DFT results

crystal & symmetry & functional & result \\
\hline
yttrium digermanate & C2/m & DFT-r2SCAN & electron–LO-phonon coupling constant αe 2.99; electron-polaron binding energy Eb 146 meV; electron polaron effective mass 0.85 m0; valence-band Fröhlich constant 9.66; average LO phonon energy 47 meV \\
AgZn2GaTe4 & I-42m & r2SCAN+rVV10 and r2SCAN & electron–LO-phonon coupling constant αe 0.181; electron-polaron binding energy Eb 4.4 meV; electron polaron effective mass 0.10 m0; valence-band Fröhlich constant 0.368; polaronic binding energy of a hole 8.9 meV; average LO phonon energy 24 meV \\
tetragonal strontium acetylide & - & DFT-r2SCAN & electron–LO-phonon coupling constant αe 2.45; electron-polaron binding energy Eb 107 meV; electron polaron effective mass 0.82 m0; valence-band Fröhlich constant 5.98; average LO phonon energy 42 meV \\
Ga2TaSbO8 & Cmmm & DFT-r2SCAN & electron–LO-phonon coupling constant αe 2.40; electron-polaron binding energy Eb 167 meV; electron polaron effective mass 1.1 m0; valence-band Fröhlich constant 3.46; polaronic binding energy of a hole 249 meV; polaronic hole mass 3.5 m0 \\
GaPSe3S & P1 & r2SCAN+rVV10 and r2SCAN & electron–LO-phonon coupling constant αe 0.916; electron-polaron binding energy Eb 26 meV; electron polaron effective mass 0.83 m0; valence-band Fröhlich constant 0.887; polaronic binding energy of a hole 25 meV; polaronic hole mass 0.77 m0 \\
YBiO4 & C2/c & DFT-r2SCAN & electron–LO-phonon coupling constant αe 1.33; electron-polaron binding energy Eb 74 meV; electron polaron effective mass 0.47 m0; valence-band Fröhlich constant 4.01; polaronic binding energy of a hole 233 meV; polaronic hole mass 8.8 m0 \\
Ba3Sc2TeO9 & P6_3mc & DFT-r2SCAN & electron–LO-phonon coupling constant αe 3.43; electron-polaron binding energy Eb 192 meV; electron polaron effective mass 2.0 m0; average LO phonon energy 53 meV \\
YInTeSe & R3m & r2SCAN+rVV10 and r2SCAN & electron–LO-phonon coupling constant αe 1.50; electron-polaron binding energy Eb 30 meV; electron polaron effective mass 0.96 m0; valence-band Fröhlich constant 0.814; polaronic binding energy of a hole 16 meV; polaronic hole mass 0.26 m0 \\
RbReO4 & I41/a & DFT-r2SCAN & electron–LO-phonon coupling constant αe 7.69; valence-band Fröhlich constant 13.0; average LO phonon energy 25 meV \\
Y3Bi5O12 & I-43m & DFT-r2SCAN & electron–LO-phonon coupling constant αe 3.46; electron-polaron binding energy Eb 190 meV; electron polaron effective mass 4.0 m0; average LO phonon energy 52 meV \\
Ca7H12Cl2 & P-6 & DFT-r2SCAN & electron–LO-phonon coupling constant αe 4.75; average LO phonon energy 95 meV \\
sulfospurrite (calcium silicosulfate) & - & DFT-r2SCAN & electron–LO-phonon coupling constant αe 3.07; electron-polaron binding energy Eb 180 meV; electron polaron effective mass 1.1 m0; average LO phonon energy 56 meV \\
tin(II) oxide carbodiimide & Pccn & DFT-r2SCAN & electron–LO-phonon coupling constant αe 2.08; electron-polaron binding energy Eb 77 meV; electron polaron effective mass 0.71 m0; valence-band Fröhlich constant 2.39; polaronic binding energy of a hole 89 meV; polaronic hole mass 1.0 m0 \\
BaMgO2 & P3121 & DFT-r2SCAN & electron–LO-phonon coupling constant αe 2.40; electron-polaron binding energy Eb 126 meV; electron polaron effective mass 0.74 m0; average LO phonon energy 51 meV \\
CaZn2(OH)6·2H2O & P21/c & DFT-r2SCAN & electron–LO-phonon coupling constant αe 2.42; electron-polaron binding energy Eb 159 meV; electron polaron effective mass 0.77 m0; average LO phonon energy 63 meV \\
antifluorite K2Se & Fm-3m & r2SCAN+rVV10 and r2SCAN & electron–LO-phonon coupling constant αe 2.06; electron-polaron binding energy Eb 46 meV; electron polaron effective mass 0.49 m0; valence-band Fröhlich constant 10.9; average LO phonon energy 21 meV \\
Ca3ZnGe5O14 & P321 & DFT-r2SCAN & electron–LO-phonon coupling constant αe 2.59; electron-polaron binding energy Eb 138 meV; electron polaron effective mass 0.67 m0; valence-band Fröhlich constant 11.1; average LO phonon energy 52 meV \\
β-diboron trioxide & Cmc2_1 & DFT-r2SCAN & electron–LO-phonon coupling constant αe 1.39; electron-polaron binding energy Eb 220 meV; electron polaron effective mass 0.82 m0; valence-band Fröhlich constant 3.64; average LO phonon energy 154 meV \\
Y2P4O13 & C222_1 & DFT-r2SCAN & electron–LO-phonon coupling constant αe 2.59; electron-polaron binding energy Eb 181 meV; electron polaron effective mass 0.95 m0; valence-band Fröhlich constant 8.04; average LO phonon energy 68 meV \\
diindium trisulfide & Cc & r2SCAN+rVV10 and r2SCAN & electron–LO-phonon coupling constant αe 0.823; electron-polaron binding energy Eb 23 meV; electron polaron effective mass 0.25 m0; valence-band Fröhlich constant 1.76; polaronic binding energy of a hole 52 meV; average LO phonon energy 28 meV \\
rubidium hexafluoroarsenate(V) & R-3 & DFT-r2SCAN & electron–LO-phonon coupling constant αe 6.42; valence-band Fröhlich constant 30.2; average LO phonon energy 29 meV \\
LaAsS3 & Pna2_1 & DFT-r2SCAN & electron–LO-phonon coupling constant αe 2.28; electron-polaron binding energy Eb 73 meV; electron polaron effective mass 3.3 m0; valence-band Fröhlich constant 1.08; polaronic binding energy of a hole 34 meV; polaronic hole mass 0.57 m0 \\
La(H2PO2)3·H2O & P-1 & r2SCAN+rVV10 and r2SCAN & electron–LO-phonon coupling constant αe 5.79; valence-band Fröhlich constant 15.0; average LO phonon energy 47 meV \\
Mg3ZnO4 & Pmmm & DFT-r2SCAN & electron–LO-phonon coupling constant αe 1.64; electron-polaron binding energy Eb 135 meV; electron polaron effective mass 0.46 m0; valence-band Fröhlich constant 3.75; polaronic binding energy of a hole 317 meV; polaronic hole mass 4.4 m0 \\